DFT results

Within BEEF-vdW, Co3NiCu8 (P-3m1) is found to have an average DOS within approximately ±0.4 eV of the Fermi level of 0.789 states/eV per atom, a spin polarization around the Fermi energy of -54.35 % and a largest local magnetic moment (spin contribution) of 1.641 Bohr magnetons.
Within rev-vdW-DF2, ordered ZrS0.5SeTe0.5 (P3m1) is found to have a mean atomic volume of 26.5 Å^3/atom.
K3PbSe3 (C2/m) was studied in WC, where its effective mass of electrons equals 0.30 mₑ.
RbAgSe (P6_3/mmc) was studied in SCAN, where its formation energy equals -0.79 eV per atom.
BiTlF6 (R-3) was studied in HSE06, where its theoretical band-gap energy equals 3.47 eV.
Within HSE06, ordered Al0.5Ga0.5SiO3 (P31m) is found to have a theoretical band-gap energy of 5.63 eV.
Within PBEsol, Li3Tl (Fm-3m) (+1% biaxial strain in the (111) plane, other dimensions held) (remark: without LO-TO splitting) is found to have a maximum zone-center phonon frequency (no LO-TO splitting) of 348 1/cm.
TiSiC2 (P-4m2) was studied in LDA, where its formation energy equals -0.01 eV per atom.
YAu4Sn (P6/mmm) was studied in PET-OMat-S (machine-learned potential), where its polycrystalline shear modulus in the Voigt-Reuss-Hill approximation equals 13.63 GPa, its VRH Young's modulus equals 38.85 GPa, its elastic stiffness coefficient c11 equals 134.1 GPa, its elastic stiffness coefficient c12 equals 115.2 GPa, its elastic stiffness coefficient c13 equals 54.92 GPa and its elastic stiffness coefficient c33 equals 102.4 GPa.
Within HSE06, ZrPt2S2Te4 (P3m1) (under 1 GPa) is found to have a theoretical band-gap energy of 0.00 eV.
Be2Br3Cl (P1) was studied in SevenNet-l3i5+D3(BJ) (machine-learned potential), where its highest phonon frequency at q = 0 for the cell used in the calculation equals 621.1 1/cm.
Within PBEsol, ordered In0.5Ga0.25Al0.25Sb (I-4) is found to have a K0 of 48 GPa.